LDA gives the (010) surface of Ge5STe4 (Cm) (4.1 Å film) a surface energy σ of 0.37 J m-2.
rev-vdW-DF2 gives a sheet of orthorhombic Mo2SeTe3 (Pmn21) (2-layer) (remark: doubtful) an IP of 4.78 eV.